O-site F (FO) in RbNa2BO3 [Pmmn, No. 59] (Wyckoff site 2b, x = 0.25, y = 0.75, z = 0.96) was studied in r2SCAN with HSE06 band edges, where its transition level above valence band (+1/0) equals 4.00 eV, its transition level below conduction band (+1/0) equals 0.85 eV, its transition level above valence band (0/-1) equals 4.56 eV and its transition level below conduction band (0/-1) equals 0.29 eV. O-site N (NO) in BaCl2·H2O [Pnma, No. 62] was studied in HSE06 hybrid DFT, where its transition level above valence band (+1/0) equals 2.35 eV, its transition level below conduction band (+1/0) equals 4.27 eV, its transition level above valence band (0/-1) equals 2.94 eV and its transition level below conduction band (0/-1) equals 3.67 eV. A Se monovacancy (VSe) in HgBeSe2 [Pna2_1, No. 33] (position 4a, x/a = 0.11, y/b = 0.15, z/c = 0.6) was studied in HSE06 hybrid DFT, where its transition level above valence band (+2/0) equals 0.94 eV, its transition level below conduction band (+2/0) equals 0.98 eV, its transition level above valence band (0/-2) equals 1.80 eV and its transition level below conduction band (0/-2) equals 0.11 eV. Within r2SCAN meta-GGA, a N–O defect pair (N_Ge–O_i) in germanium is found to have a transition level above valence band (+1/0) of 0.01 eV and a transition level above valence band (0/-1) of 0.19 eV. Within r2SCAN with HSE06 band edges, Al on Si's site in H-type La2Si2O7 [P-1] (site 2i at 0.16 0.19 0.41) is found to have a transition level above valence band (0/-1) of 1.39 eV and a transition level below conduction band (0/-1) of 5.45 eV. A C–S defect pair (CO–SO) in m-hafnium dioxide was studied in PBE0 (remark: a level of C_O–S_O may be missing), where its transition level above valence band (+2/+1) equals 3.02 eV, its transition level above valence band (+1/0) equals 3.43 eV and its transition level above valence band (0/-2) equals 4.22 eV. As-site Se (SeAs) in Ti2Ru3As2 [R3m, No. 160] (position 3a, x/a = 0, y/b = 0, z/c = 0.74) was studied in r2SCAN with HSE06 band edges (remark: further charges may be stable), where its transition level above valence band (+1/0) equals 0.89 eV and its transition level below conduction band (+1/0) equals 0.00 eV. Within HSE06 hybrid DFT, antisite Lu on the Ge sublattice (LuGe) in lutetium digermanate [P-1, No. 2] (crystallographic site 2i, (x, y, z) = (0.23, 0.94, 0.35)) is found to have a transition level above valence band (+2/+1) of 0.66 eV, a transition level below conduction band (+2/+1) of 4.64 eV, a transition level above valence band (+1/-1) of 1.50 eV and a transition level below conduction band (+1/-1) of 3.81 eV.